[DFT-r2SCAN] wz-AlN:Zn,Hf with 16.7% Zn and 16.7% Hf as percentages of all cation sites, (0001) film at +2% biaxial strain, one quasi-random Al32Zn8Hf8N48 cell, uniform polarization reversal through the layered hexagonal structure (remark: not checked against measurements): switching barrier = 207.1 meV per formula unit, energy of the reversed state relative to the start, with the dopants left in place = -7.2 meV per formula unit, spontaneous polarization (half the charge switched along c) = 109.3 μC/cm²
[r2SCAN ΔSCF on r2SCAN+rVV10 geometries] bixbyite Y2O3 exposing an adsorbate-free (111) plane, O atom (in C5HF6O2; bonded to C, and to Y of the surface) of reacted hexafluoroacetylacetone (enol) (split into C5HF6O2 (on Y) and H (on O)), coverage 0.52 per nm² (remark: its lab check passed, but had no case like this; other products may be lower; less sure, as electrons probably drifted into a level that the hole pulls down): core-level O 1s binding energy (from the vacuum level of the adsorbate-free surface, calibrated to one measured line) = 537.38 eV, core-level O 1s binding-energy shift (relative to the substrate's own line) = 3.57 eV, final-state (screening) part of the O 1s shift (relative to the substrate's own line) = 0.66 eV
[DFT (LDA)] perovskite SrZrO3 with 1 Sr substituting for Zr and 1 O vacancy per 8 formula units, lowest arrangement found, stress-free, space group P1, pseudocubic axes a ≤ b ≤ c, single domain at 0 K and fixed strain (remark: the same calculation in r2SCAN+rVV10 missed its lab check; the cell is polar, so this may be a frozen ferroelectric's response): lowest principal static permittivity = 28.2, middle principal static permittivity = 28.9, highest principal static permittivity = 34.4
[DFT-HSE06] zinc-blende boron monoarsenide, Er substitutional on B, chemical potentials referenced to the elemental phases (remark: not converged with the cell's size; the guest's 4f shell is frozen; not checked against measurements): formation energy with Fermi level at valence band top (charge +1) = 3.41 eV
[r2SCAN on HSE06 geometries] wurtzite AlN (P63mc), B on Al's site next to Hf on Al's site, charge 0, spin 1/2, about C1 symmetry, nucleus: Al with 4 N at 1.89 to 1.90 Å, 5.33 Å from the atom with the most spin: quadrupole coupling eQVzz/h of ²⁷Al = 1.44 MHz, net spin on the atom (in its Voronoi cell) = 0.011 electrons
[DD-r2SCAN] diamond (C), Ti_C, net spin 0 μB at charge 0 and 1 μB at charge -1 (remark: such values missed their lab check): relaxation energy (charge 0, from the geometry of charge -1) = 0.10 eV, Huang Rhys factor (charge 0, from the geometry of charge -1) = 2.7, effective phonon energy (charge 0, along the 0/-1 configuration coordinate) = 36 meV, relaxation energy (charge -1, from the geometry of charge 0) = 0.76 eV, Huang Rhys factor (charge -1, from the geometry of charge 0) = 24, effective phonon energy (charge -1, along the 0/-1 configuration coordinate) = 32 meV
[RPBE on r2SCAN+rVV10 geometries] MFM capacitor at V = 0 (film: Pca21 Hf0.5Zr0.5O2 (001), both electrodes: RuO2 (100) with O termination), 8 cation planes thick, ordered alloy, rutile RuO2 strained to fit the film, abrupt single-domain model, polarization counted from cubic fluorite, with 1/2 O removed for each outermost cation at its top interface, polarized toward the top interface, polarity named as it started (remark: not checked against measurements; the film didn't stay uniform, so its phase and any polarization are only the starting ones; the relaxation didn't fully converge; an electrode reconstructed; an energy is sensitive to spin; the reference film became distorted at an interface; includes any change in the interface's reconstruction): energy change from the stoichiometric interface (relative to O2 at 0 K, uncorrected) = 2.47 eV per O removed
[DD-r2SCAN] HfZrO4 (Pc), nearest-neighbor Va_O–Va_Zr pair, on the O site with 1 Hf + 2 Zr neighbours at a mean 2.11 Å, net spin 1 μB at charge +1 and 0 μB at charge 0, in a metastable form at charge +1: mass-weighted displacement ΔQ between the charge states (+1/0) = 3.19 amu^½ Å, largest displacement of an atom between the charge states (+1/0) = 0.17 Å
[DFT-PBEsol] hydroxylated α-Al2O3(0001) (15.3 bridging OH/nm²), band of the bend of OH bonded to two Al (mixed with the rock of CH3 bonded to Si; the lower in wavenumber of 2 such; 2 modes per cell) at the reacting site before the step O-H* + O-SiMe2(NMe2)* → (O)2SiMe2* + HNMe2 (earlier: SiMe2(NMe2)2 binds at O-H and loses NMe2 as HNMe2), 1.4 nm² cell (remark: not checked against measurements): infrared intensity (per cell, field normal to the surface) = 9.0 km/mol
[DFT-HSE06] β-Ga2O3 (C2/m), nearest-neighbor Zn_Ga–Li_i pair, charge +1, spin 1/2, on the Ga site with 4 O at a mean 1.84 Å, about C1 symmetry, nucleus: O with 2 Ga at 1.90 to 2.01 Å and 1 Zn at 1.92 Å, with the most spin: net p spin on the atom (in its PAW sphere) = 0.523 electrons
[r2SCAN+rVV10] (101)-oriented alpha-cristobalite SiO2 with 4.9 Q3 Si-OH surface sites per nm², band of the symmetric N-C stretch of CH3 bonded to N (3 modes per cell) at the reacting site after the step La-O-H* + Hf(NMe2)4 → La-O-Hf(NMe2)3* + HNMe2 (earlier: LaCp3 binds at O-H and loses Cp as CpH, then H2O replaces the grafted group's Cp with OH, releasing CpH (twice)), 1.6 nm² cell (remark: other bonds also changed, which the equation doesn't show; the product may have lower forms): mean length of the stretching bonds = 1.452 Å, Cartesian force constant between the bond's two atoms (along the bond) = 20.2 eV/Å², share of the named motion in the band = 75 %
[DFT-r2SCAN] NbB2 (P6/mmm), Mn migration by the vacancy mechanism, on Nb's site, paired with a vacancy of Nb (remark: not checked against measurements; the ideal crystal is unstable in this method): solute-vacancy binding energy (positive if they attract) = 0.02 eV
[r2SCAN ΔSCF on HSE06 geometries] Al2O3 on (110)-oriented In0.5Ga0.5As, Ga atom (bonded to 3 As at 2.40 to 2.42 Å; 2.6 Å from the defect's centre; 1.4 Å into the In0.5Ga0.5As from the interface) at an As dangling bond (backed by two Ga and one In) with added F (charge 0; 0.9 Å into the In0.5Ga0.5As from the interface) in a stack (remark: atoms' shifts narrowly missed their lab check; one small model of the interface; the alloy is an ordered stand-in): core-level Ga 2p binding-energy shift (relative to the mean line inside the In0.5Ga0.5As without the defect) = 0.53 eV
[PBEsol on HSE06 geometries] 4H-SiC, nearest-neighbor Ga_Si–Si_C pair, 4H polytype, charge 0, spin 1/2, on the hexagonal site of Si and the quasi-cubic site of C, about Cs symmetry, nucleus: C with 3 Si at 1.85 to 1.86 Å and 1 Ga at 1.95 Å, 3.28 Å from the atom with the most spin (remark: a mean over unlike nuclei or directions): isotropic ¹³C hyperfine coupling a = 3.20 MHz, axial ¹³C hyperfine coupling b (A∥ = a + 2b) = 4.30 MHz, net spin on the atom (in its Voronoi cell) = 0.040 electrons
[DFT-r2SCAN] interstitial H in non-crystalline In-Nb oxide of metal ratio In:Nb = 5:1, mean over sites (remark: a learned potential made the glass; not checked against measurements): lowest single-hop barrier (charge +1, the proton moves to another O) = 0.66 eV
[r2SCAN-D4/SMD//B3LYP-D4] oxidative attack of H2O2 together with HCl on the Si–Si bond of the silicon model cluster Si(SiH3)3-SiH3 in water, 3 further explicit waters, etchant at 1 mol/L, its parts already together, one-step oxidation (remark: this method missed its lab check; another saddle is lower in this method): Gibbs energy barrier at 25 °C (largest rise from the reactants or any minimum reached first) = 96.2 kJ/mol, log10 of the Eyring rate per bond in s⁻¹ (25 °C, 1 mol/L of preassociated etchant) = -4.1
[harmonic transition-state theory on rev-vdW-DF2] reaction AlCpCl* → Al(Cp)* + Cl* on Al-terminated NiAl(100) (remark: this method missed its lab check on barriers; an adsorbate's ring lies on the surface, and has nearly left its metal): log10 of the forward rate constant in s⁻¹ (200 °C) = 8.6, log10 of the forward rate constant in s⁻¹ (300 °C) = 9.3, log10 of the forward rate constant in s⁻¹ (400 °C) = 9.9, log10 of the backward rate constant in s⁻¹ (300 °C, per site at unit coverages) = 8.0
[r2SCAN-D4//ωB97X-D3(BJ)] abstraction reaction F + Al(N(CH3)2)3 → Al(CH3NCH2)(N(CH3)2)2 + HF (gas phase): reaction enthalpy at 298 K = -194.7 kJ/mol
[PBEsol ΔSCF on r2SCAN+rVV10 geometries] TiN(111) with a complete NH monolayer at the would-be N positions, surface N atom (bonded to 3 Ti, and to Zr of the adsorbate; level with the adsorbate-free surface's top heavy atom) beside the adsorbed product of the step N-H* + Zr(NMe2)4 → N-Zr(NMe2)3* + HNMe2, coverage 1.08 per nm² (remark: its lab check passed, but had no case like this; an idealized termination; the product may have lower forms): core-level N 1s binding energy (from the Fermi level, calibrated to one measured line) = 396.11 eV, core-level N 1s binding-energy shift (relative to the substrate's own line) = -1.33 eV
[DD-RSH-CAM] ceria (CeO2), Fe_i: distance from the Fe atom to its nearest neighbour, O (charge +6) = 1.91 Å, distance from the Fe atom to its nearest neighbour, O (charge +5) = 1.93 Å, distance from the Fe atom to its nearest neighbour, O (charge +4) = 1.92 Å, distance from the Fe atom to its nearest neighbour, O (charge +3) = 1.92 Å, distance from the Fe atom to its nearest neighbour, O (charge +2) = 2.27 Å, distance from the Fe atom to its nearest neighbour, O (charge 0) = 2.20 Å
[r2SCAN-D4//rev-vdW-DF2] solid Cr(C5H5)(allyl)(CO)2, molecular crystal, space group P21/c, 8 formula units per primitive cell, an ordered model of a disordered crystal (remark: the same calculation in rev-vdW-DF2 missed its lab check on differences between like compounds): static sublimation energy (no vibrations) = 86.4 kJ/mol, sublimation enthalpy at 298 K = 80.5 kJ/mol, D4 dispersion part of the static sublimation energy = 49.0 kJ/mol
[RPBE] diffusion of the pair of substitutional Ti and a vacancy on Al sites along the Σ3 (112)[1-10] symmetric tilt grain boundary in CsCl-type RhAl (remark: not checked against measurements): segregation energy from the same defect in bulk RhAl (negative if bound) = 0.01 eV
[HISS] near-interface O vacancy in Al2O3/4H-SiC(0001), 0.8 Å into the amorphous Al2O3 from interface 1, the Si face, (0001), of 4H-SiC against Al2O3 (remark: one site in one model; shallow levels aren't counted; includes a wider rearrangement of the stack; a lower structure may be missing): stable charge with the Fermi level at the VBM of 4H-SiC = 2 e, stable charge with the Fermi level at the CBM of 4H-SiC = 0.00 e
[ωB97X-D3(BJ)] gaseous Mn(SiH3)(CO)4⁻, doublet, anion of: tetracarbonyl(silyl)manganese: largest C-Mn-Si angle = 173 degrees
[DFT-r2SCAN] wurtzite-phase GaN in which arsenic occupies 4.17% of the anion positions, stress-free, Ga48N46As2 cell, uniform polarization reversal through the layered hexagonal structure (remark: the same calculation in r2SCAN+rVV10 missed its lab check; real films switch at far lower fields): intrinsic coercive field from the path's steepest slope (forward) = 38.5 MV/cm, intrinsic coercive field from the path's steepest slope (backward) = 38.5 MV/cm
[DFT-r2SCAN] amorphous oxide with a metal composition of In:Ga:Zn = 1:2:1, In atom (bonded to 5 O and 1 H; to 5 O without the defect; 1.95 Å from the defect) at an O vacancy holding one H (charge -1; as H on metal; the missing O was bonded to 1 In and 2 Ga; nearest metals Ga at 1.9 Å, In at 2.0 Å, Ga at 2.5 Å, Zn at 2.7 Å and In at 3.1 Å) (remark: not checked against measurements; a learned potential made the glass; metals trap two of the electrons, and in HSE06 such forms are almost never as stable as charge +1; includes a lasting rearrangement of the glass; without the cell's charged background, about 0.2 eV higher per unit of positive charge; with the core hole its sign may differ): initial-state In 1s binding-energy shift (relative to its element's mean in the defect-free film) = 0.69 eV, initial-state In 1s binding-energy shift (relative to the same atom without the defect) = 0.29 eV
[DFT-r2SCAN] B-doped Σ27(115)[1-10] STGB in fcc Cu, substituting for Cu 0.7 Å from the boundary plane, one solute atom per 1.00 nm² (remark: this method missed its lab check): segregation energy from an interstitial site in bulk Cu (negative if bound) = -0.37 eV
[DFT-HSE06] alpha-quartz GeO2, B_Ge, net spin 2 μB at charge +1 and 1 μB at charge 0, in a metastable form at charge 0 (remark: the same atoms are lower as another defect): mass-weighted displacement ΔQ between the charge states (+1/0) = 3.31 amu^½ Å, largest displacement of an atom between the charge states (+1/0) = 0.36 Å
[HSE06 on r2SCAN geometries] amorphous oxide with a metal composition of In:Ga:Zn = 2:3:1, Ga atom (bonded to 4 O; 2.83 Å from the defect) at an O vacancy (charge +2; the missing O was bonded to 2 In and 1 Ga; nearest metals In at 1.7 Å, Ga at 2.1 Å, In at 2.5 Å, Ga at 2.8 Å and Zn at 3.0 Å) (remark: such values missed their lab check; a learned potential made the glass; includes a lasting rearrangement of the glass): quadrupole coupling C_Q of ⁷¹Ga = 6.2 MHz
[r2SCAN+rVV10] LaF3(0001) slab, ligand transfer F* + AlCl(CH3)2 → Cl* + AlF(CH3)2, which hands Cl to a top La atom (originally bonded to 9 F; already with 2 Cl in place of as many F), 1.33 nm² cell (remark: the saddle may be that of another motion): zero-point correction to the activation barrier (from the adsorbed state) = 0.00 eV, zero-point correction to the transition-state energy (relative to the separated reactants) = 0.06 eV
[r2SCAN+rVV10] zinc-blende ZnS(110) with 1 ML H2S relative to surface Zn, 1/3 ML of it dissociated into SH and H, reaction S-H* + AlMe3 → S-AlMe2* + CH4 (first ligand exchange), 1.22 nm² cell (remark: the reference surface relaxed to a lower form): H-C distance at the transition state (a bond that the reaction forms) = 1.59 Å, Al-S distance at the transition state (a bond that the reaction forms) = 3.57 Å, S-H distance at the transition state (a bond that the reaction breaks) = 1.57 Å, Al-C distance at the transition state (a bond that the reaction breaks) = 2.08 Å, lower bound on the transition state's imaginary frequency = 785 cm-1
[RPBE on rescaled rev-vdW-DF2 geometries] O in-diffusion at the Mo/Si-terminated tetragonal MoSi2(110) surface, 1.9 O atoms/nm², from its most stable site on the surface to that up to 2.15 Å deep (remark: not checked against measurements): overall barrier (without zero-point energy) = 2.45 eV